r2SCAN+rVV10 predicts that H2O adsorbed on a full inhibitor layer of butylphosphonic acid (bound by BuPO3H2 → PC4H10O3* + ½ H2; 5.6 per nm²) on bare TiN(100) (1.78 nm² cell) (remark: its electronic state is in doubt) has a shift in the slab cell's dipole moment caused by adsorption (positive end towards vacuum counted as positive) of 0.19 e Å, a ΔΦ<sub>ads</sub> of -0.19 eV, a zero-point vibrational energy correction to E<sub>ads</sub> of 0.03 eV and an entropy change upon adsorption within the harmonic approximation, T = 250 °C, p = 1 bar of -89 J/(mol K).
r2SCAN+rVV10 gives H2 adsorbed on Si(100)-(2×1), with one H on each dimer atom, carrying the product of Si-H* + Mo(NMe2)4 → Si-Mo(NMe2)3* + HNMe2 (1.18 nm² cell) (remark: the precursor's own reaction is doubtful) a shift in the slab cell's dipole moment caused by adsorption (positive end towards vacuum counted as positive) of -0.06 e Å, a zero-point vibrational energy correction to E<sub>ads</sub> of 0.19 eV and an entropy change upon adsorption within the harmonic approximation, T = 250 °C, p = 1 bar of -131 J/(mol K).